DFT results

## NaLi2AgI4 (I-42m), (100) surface, 9.9 Å film
PET-MAD-S 1.6+D3(BJ) (machine-learned potential) results
surface energy: 0.41 J/m²